- N-doped 3C-SiC (F-43m) with 6.25% of the C sites substituted (3.0×10²¹ cm⁻³), periodic array of neutral dopants, at the undoped r2SCAN lattice, no spin-orbit coupling: TASK on r2SCAN geometries (remark: the same calculation in HSE06 missed its lab check) optical effective mass (undoped host with as many electrons in rigid bands) 0.385 m_e, unscreened plasma energy (undoped host with as many electrons in rigid bands) 3.29 eV
- post-reaction complex of the ligand exchange TaI5 + Al(CH3)3 → Ta(CH3)I4 + Al(CH3)2I in the gas phase, singlet: ωB97X-D3(BJ) entropy at 298 K and 1 bar relative to the separated reactants -184.3 J/(mol K), I-Al distance (additional bond between the two reactants) 2.64 Å, I-Al Mayer bond order (additional bond between the two reactants) 0.59, total Hirshfeld charge on the first reactant's atoms 0.15 e
- dissociation of adsorbed C2H4 into 2 adsorbed CH2 on the Al-terminated Al3Ti(110) surface: RPBE//rev-vdW-DF2 (remark: the reactant is unbound in this method, so this means little) activation barrier from the adsorbed reactant 1.17 eV
- aqueous-phase [Fe(NH3)2(H2O)4]2+, octahedral, quintet: ωB97M-V/SMD//B3LYP-D4 with 12 explicit outer waters total intrinsic atomic orbital charge on the outer waters 0.38 e